Formula & Case & Theory & Remark & H − H(separated reactants) at 298 K [kJ/mol] \\
\hline
intermediate in the gas-phase exchange of ligands between BBr3 and AlCl3 to give BBr2Cl and AlBrCl2 & S = 0, new bonds formed and old bonds not yet broken & r2SCAN-D4//ωB97X-D3(BJ) & not checked against measurements & -30.1 \\
reactant complex of the gas-phase reaction Al(CH3CH(CH3)O)(CH3)2 + SiH3OH → Al(OSiH3)(CH3)2 + CH3CH(CH3)OH & singlet; second reactant: a molecular model of a lone silanol, in its smallest model; surface modeled: silica & PW6B95-D3(BJ)//ωB97X-D3(BJ) & not checked against measurements & -71.5 \\
intermediate in the gas-phase exchange of ligands between TaF5 and Al(C2H5)3 to give Ta(C2H5)F4 and Al(C2H5)2F & S = 0, new bonds formed and old bonds not yet broken & PW6B95-D3(BJ)//ωB97X-D3(BJ) & not checked against measurements & -116.3 \\
gas-phase adduct of Ga(CH3)3 with H2O2 preceding protonolysis to Ga(CH3)2(OOH) and CH4 & singlet spin state & PW6B95-D3(BJ)//ωB97X-D3(BJ) & not checked against measurements & -35.3 \\
gas-phase adduct of SnCl4 with CH3OH preceding protonolysis to Sn(CH3O)Cl3 and HCl & singlet spin state & PW6B95-D3(BJ)//ωB97X-D3(BJ) & not checked against measurements & -35.5 \\
MoOCl3···NH3 reactant complex on the gas-phase addition pathway to Mo(NH2)(OH)Cl3 & 2S+1 = 2 & PW6B95-D3(BJ)//ωB97X-D3(BJ) & not checked against measurements & -120.5 \\
pre-reactive complex for gas-phase ligand exchange between NbF5 and SiH2Cl2 to form NbClF4 and SiH2ClF & singlet spin state & PBE0-D3(BJ)//ωB97X-D3(BJ) & not checked against measurements & -19.4 \\
gas-phase adduct of MoCl5 with N2H4 preceding protonolysis to Mo(NH2NH)Cl4 and HCl & 2S+1 = 2 & PBE0-D3(BJ)//ωB97X-D3(BJ) & not checked against measurements & -119.7 \\
the reactant complex of the gas-phase ligand exchange Nb(CH3)3Cl2 + BH3 → NbH(CH3)3Cl + BH2Cl & singlet & r2SCAN-D4//ωB97X-D3(BJ) & not checked against measurements & -141.8 \\
intermediate of the gas-phase oxidative addition MoCp(CO)(NO) + H2 → MoH2Cp(CO)(NO) & S = 0, new bonds formed and old bonds not yet broken & ωB97M-V//ωB97X-D3(BJ) (ωB97X-V for some structures) & not checked against measurements & -113.7 \\
pre-reactive complex for gas-phase ligand exchange between RuCl2(CO)3 and BH3 to form RuHCl(CO)3 and BH2Cl & singlet spin state & PW6B95-D3(BJ)//ωB97X-D3(BJ) & not checked against measurements & -49.5 \\
complex of TaF4 with SiH3F produced in the gas-phase abstraction reaction between TaF5 and SiH3 & 2S+1 = 2 & ωB97M-V//ωB97X-D3(BJ) & not checked against measurements; strong spin-orbit coupling is left out & -88.9 \\
an intermediate of the gas-phase ligand exchange TiF4 + Al(CH3)3 → Ti(CH3)F3 + Al(CH3)2F & singlet, with both the old and the new bonds & ωB97M-V//ωB97X-D3(BJ) & not checked against measurements & -61.6 \\
intermediate of the gas-phase ligand exchange MoO2Cl2 + Al(N(CH3)2)3 → MoO2(N(CH3)2)Cl + Al(N(CH3)2)2Cl & S = 0, new bonds formed and old bonds not yet broken & PBE0-D3(BJ)//ωB97X-D3(BJ) & not checked against measurements & -136.7 \\
product complex of the gas-phase ligand exchange Cu(acac)2 + AlH(CH3)2 → CuH(acac) + Al(acac)(CH3)2 & doublet; acac: acetylacetonate & PBE0-D3(BJ)//ωB97X-D3(BJ) & not checked against measurements & -159.6 \\
the product complex of the gas-phase ligand exchange MoOCl4 + Zn(C2H5)2 → MoO(C2H5)Cl3 + Zn(C2H5)Cl & singlet & r2SCAN-D4//ωB97X-D3(BJ) (ωB97X-V for some structures) & not checked against measurements & -141.8 \\
intermediate in the gas-phase exchange of ligands between Ga(C2H5)3 and Al(CH3)3 to give Ga(C2H5)2(CH3) and Al(C2H5)(CH3)2 & S = 0, new bonds formed and old bonds not yet broken & ωB97M-V//ωB97X-D3(BJ) & not checked against measurements & -61.5 \\
entrance-channel complex of the gas-phase Al(CH3)3 + Si(NH2)4 → Al(NHSi(NH2)3)(CH3)2 + CH4 reaction & singlet; second reactant: a molecular model of an amino group; surface modeled: silicon nitride & PBE0-D3(BJ)//ωB97X-D3(BJ) & not checked against measurements & -108.3 \\
reactant-side complex (gas-phase oxidative addition, Ni(CO)3 + CH3CH2I → Ni(C2H5)I(CO)3) & singlet spin state & ωB97M-V//ωB97X-D3(BJ) (ωB97X-V for some structures) & not checked against measurements & -41.2 \\
post-reactive complex for MoF5 + Zn(C2H5)2 → Mo(C2H5)F4 + Zn(C2H5)F (ligand exchange, gas phase) & 2S+1 = 2 & ωB97M-V//ωB97X-D3(BJ) & not checked against measurements & -160.3 \\
post-reactive complex for TaI5 + Zn(C2H5)2 → Ta(C2H5)I4 + Zn(C2H5)I (ligand exchange, gas phase) & singlet spin state & r2SCAN-D4//ωB97X-D3(BJ) & not checked against measurements & -105.2 \\
intermediate of the gas-phase insertion Ti(N(CH3)2)2Cl2 + SiH2 → Ti(N(CH3)2)2(SiH2Cl)Cl & 2S+1 = 1, bonds present: old and new, off-path structure & ωB97M-V//ωB97X-D3(BJ) & not checked against measurements & -96.4 \\
gas-phase oxidative-addition intermediate (reactants Pt(CH3)2 + N2H4, product Pt(CH3)2(NH2)2) & S = 0, new bonds formed and old bonds not yet broken & PBE0-D3(BJ)//ωB97X-D3(BJ) & not checked against measurements & -71.0 \\
the reactant complex of the gas-phase ligand exchange GaF3 + SiH3N(CH3)2 → Ga(N(CH3)2)F2 + SiH3F & singlet & r2SCAN-D4//ωB97X-D3(BJ) & not checked against measurements & -161.4 \\
gas-phase adduct of TaI5 with HCOOH preceding protonolysis to Ta(HCOO)I4 and HI & singlet spin state & ωB97M-V//ωB97X-D3(BJ) & not checked against measurements & -75.6 \\
the reactant complex of the gas-phase ligand exchange RhCl(PF3)2 + SiH3N(CH3)2 → Rh(N(CH3)2)(PF3)2 + SiH3Cl & singlet & PW6B95-D3(BJ)//ωB97X-D3(BJ) & not checked against measurements & -120.0 \\
complex of MoOF3 with SiCl3F produced in the gas-phase abstraction reaction between MoOF4 and SiCl3 & 2S+1 = 2 & ωB97M-V//ωB97X-D3(BJ) & not checked against measurements & -273.1 \\
reactant complex of the gas-phase reaction Ru(chd)(CO)2 + Si(OOH)(OSiH3)3 → RuH(OOSi(OSiH3)3)(chd)(CO)2 & singlet; second reactant: a molecular model of a hydroperoxide; surface modeled: silica; chd: 1,3-cyclohexadiene & PW6B95-D3(BJ)//ωB97X-D3(BJ) & not checked against measurements & -117.1 \\
product complex of the gas-phase reaction Si(CH3)3(NHSi(CH3)3) + HOSiH2OSiH2OH → Si(CH3)3(OSiH2OSiH2OH) + Si(CH3)3(NH2) & singlet; second reactant: a molecular model of a pair of neighbouring silanols; surface modeled: silica & ωB97M-V//ωB97X-D3(BJ) & not checked against measurements & -102.2 \\
product complex of the gas-phase reaction Ti(N(CH3)2)4 + Si(NH2)4 → Ti(NHSi(NH2)3)(N(CH3)2)3 + HN(CH3)2 & singlet; second reactant: a molecular model of an amino group; surface modeled: silicon nitride & r2SCAN-D4//ωB97X-D3(BJ) & not checked against measurements & -40.9 \\
intermediate in the gas-phase exchange of ligands between NbBr5 and BH3 to give NbHBr4 and BH2Br & S = 0, new bonds formed and old bonds not yet broken & ωB97M-V//ωB97X-D3(BJ) & not checked against measurements & -75.1 \\
intermediate in the gas-phase exchange of ligands between MoOF4 and Al(CH3)2Cl to give MoOClF3 and Al(CH3)2F & S = 0, new bonds formed and old bonds not yet broken & ωB97M-V//ωB97X-D3(BJ) & not checked against measurements & -101.1 \\